{"formula": "otherwise clean (10-10)-oriented In₀.₂₅Ga₀.₇₅N surface", "case": "reaction Mg(C5H5)2(g) + NH2* → NH(MgC5H5)* + C5H6(g) (exchange with a surface group; the two bonds swap partners) at a surface Ga atom, co-adsorbed H on an adjacent N, slab supercell with 1.39 nm² surface area per side", "xc": "r²SCAN+rVV10", "remark": "one random arrangement of the alloy", "ZPE contribution to the overall reaction energy, with reactants and products both at infinite separation [eV]": -0.04}
{"formula": "hydroxylated α-Al₂O₃(0001) surface (15.3 bridging OH nm⁻²)", "case": "reaction O-AlMe2* + O3 → O-AlMe(CH2-OOOH)* (oxidant's insertion; following O-H* + AlMe3 → O-AlMe2* + CH4; the grafted Al is bonded to one O and one OH of the surface), slab model with a 1.37 nm² lateral cell", "xc": "r²SCAN+rVV10", "remark": "other bonds change too", "change in the product's energy relative to the separated reactants on including ZPE [eV]": 0.16}
{"formula": "clean SrO-terminated (001) surface of tetragonal SrTiO₃", "case": "etch step HF(g) → F (on 2 Sr) + H (on 1 O) (HF splitting its H-F bond, starting over Sr and O), periodic surface cell, 1.21 nm² in area", "xc": "r²SCAN+rVV10", "zero-point correction to ΔE_r, infinitely separated reactants to product [eV]": 0.11}
{"formula": "otherwise hydrogen-covered silicon (110) surface", "case": "reaction AlCl3(g) → AlCl2* + Cl* (dissociative adsorption) at two bonded surface atoms (bare Si and bare Si), slab model with a 1.25 nm² lateral cell", "xc": "r²SCAN+rVV10", "change in the product's energy relative to the separated reactants on including ZPE [eV]": 0.04}
{"formula": "Si₃N₄(0001) (β phase) covered by NH₂ at 6.0 per nm² and NH at 6.0 per nm²", "case": "etch step F2(g) → 2 F (near the surface, with no covalent bond to it), with none of the surface's bonds parted (the first reaction of F2 near the Si-N back bond of (*N)2SiF2; once the site has reacted with 1 HF; the site also has a dative bond to *NH2), periodic surface cell, 1.50 nm² in area", "xc": "r²SCAN+rVV10", "remark": "its electronic state is in doubt", "zero-point correction to ΔE_r, infinitely separated reactants to product [eV]": -0.04}
{"formula": "Ge(001) 2×1 surface without co-adsorbates", "case": "reaction Br* + H* → HBr(g) (recombinative desorption) at the two atoms of one dimer (Ge-Br and Ge-H), slab model with a 2.56 nm² lateral cell", "xc": "r²SCAN+rVV10", "ZPE contribution to the reaction energy, taken to the separated products [eV]": -0.07}
{"formula": "(110) surface of niobium carrying 3.3 Cl per nm² on the terrace", "case": "etch step *NbOCl + *Cl → NbOCl2(g) (the Nb is an adatom, and takes Cl from the terrace), periodic surface cell, 1.23 nm² in area", "xc": "r²SCAN+rVV10", "remark": "the open-shell product is less sure", "ΔE_ZPE for the reaction to the separated products [eV]": -0.04}
{"formula": "a-SiO₂ with 4.1 Si-CH₃ groups/nm²", "case": "etch step (*O)3Si(CH3) + H2O(g) → (*O)2Si(CH3)(OH) + *OH (H2O breaking the Si-O back bond), initial d(Si-O) = 1.62, 1.64, 1.67 Å and d(Si-C) = 1.85 Å at the reacting Si, 1.62 Å bond broken, cell area 1.45 nm²", "xc": "r²SCAN+rVV10", "remark": "may include the release of crowding strain; one patch of a glass that a learned potential made; one site of one small amorphous model", "zero-point term in the energy of reaction, referenced to the separated reactants [eV]": 0.09}
{"formula": "Si₂₈B₆P₄O₇₅ glass (a borophosphosilicate with Si, B and P in the atomic proportions 14:3:2)", "case": "reaction B-O + H2 → B-H + H-O of one molecule with one B-O bond, single site chosen for a low-energy product: bond length 1.36 Å, B under attack bound to 3 O, departing O bound to 1 B and 1 Si with a bond angle of 149°", "xc": "r²SCAN+rVV10", "remark": "the glass is a bond-switching model; other bonds change too", "ZPE correction to ΔE_rxn (relative to the separated gas molecule and glass) [eV]": 0.25}
{"formula": "Ru(0001) with 1.0 F per nm² on its terrace", "case": "etch step *RuF + *F → RuF2(g) (the Ru is an adatom, and takes F from the terrace), 1.01 nm² cell", "xc": "r²SCAN+rVV10", "remark": "the open-shell product is less sure", "ΔE_ZPE for the reaction to the separated products [eV]": -0.03}
{"formula": "Si₀.₅Ge₀.₅(100)-(2×1), with one Cl on each dimer atom", "case": "etch step (*Si)2GeCl2 + H(g) → (*Si)GeHCl2 + *Si• (H• breaking the Ge-Si back bond, from the Ge side; once the site has reacted with 1 Cl2), Ge site, starting bonds (Å): Cl 2.14, Cl 2.24, Si 2.37, Si 2.46, cell 1.22 nm²", "xc": "r²SCAN+rVV10", "remark": "includes the strain of a crowded layer; one random arrangement of the alloy", "zero-point correction to ΔE_r, infinitely separated reactants to product [eV]": 0.20}
{"formula": "silicon-rich hydrogenated amorphous silicon nitride (SiN:H) with 13% H (modelled as Si52N56H16)", "case": "reaction Si-N + H2O → Si-OH + H-N of one molecule with one Si-N bond, at one 1.71 Å bond picked as typical, with the attacked Si bonded to 4 N, and the leaving N to 3 Si at angles of 105° and 117° to the bond", "xc": "r²SCAN+rVV10", "remark": "the glass is a bond-switching model; other bonds change too; the attacked bond doesn't fully break", "ZPE correction to ΔE_rxn (relative to the separated gas molecule and glass) [eV]": 0.15}
{"formula": "aminated monoclinic-phase HfO₂(001) whose surface holds 3.8 bridging NH₂ and 3.8 bridging OH per nm²", "case": "etch step *Hf + *NH2 + HBr(g) → *Hf-Br + NH3(g) (HBr turning NH2 into NH3), periodic surface cell, 1.06 nm² in area", "xc": "r²SCAN+rVV10", "remark": "the surface is metastable, as it has a lower form", "ZPE(separated products) − ZPE(separated reactants) [eV]": 0.05}
{"formula": "Si₄O₅N₂ glass", "case": "reaction Si-N + HF → Si-F + H-N of one molecule with one Si-N bond, at one Si–N–Si linkage of 142°, 1.62 Å breaking bond selected for a low-energy saddle point, target Si bonded to 3 N and 1 O, leaving N to 2 Si", "xc": "r²SCAN+rVV10", "remark": "a learned potential made the glass; the attacked bond doesn't fully break", "ZPE correction to ΔE_rxn (relative to the separated gas molecule and glass) [eV]": 0.13}
{"formula": "adsorbate-free Cu(111)", "case": "etch step Cl2(g) → 2 Cl (each on 3 Cu) (Cl2 breaking its Cl-Cl bond), periodic surface cell, 0.88 nm² in area", "xc": "r²SCAN+rVV10", "zero-point correction to ΔE_r, infinitely separated reactants to product [eV]": 0.02}
{"formula": "GaAs(110), with one OH on each top Ga and one H on each top As", "case": "etch step *Ga + *OH + HBr(g) → *Ga-Br + H2O(g) (HBr turning OH into H2O), periodic surface cell, 1.35 nm² in area", "xc": "r²SCAN+rVV10", "remark": "the surface is metastable, as it has a lower form", "ZPE(separated products) − ZPE(separated reactants) [eV]": 0.08}